harmonic transition-state theory on RPBE//rev-vdW-DF2 gives Rh(acac)3* ⟶ Rh(CH3C(O)CHC(CH2)O)(acac)2* + H* over Rh(111) at a precoverage of 11.4 Al nm⁻² (1.57 nm² cell, acac: acetylacetonate) (remark: the layer has a lower arrangement that the search missed; the surface itself rearranges; the search may have missed a lower arrangement of the layer; may be too fast, as any rise to the separated fragments isn't counted) a log10 of the reaction probability per collision from the gas (300 °C) of -13.9.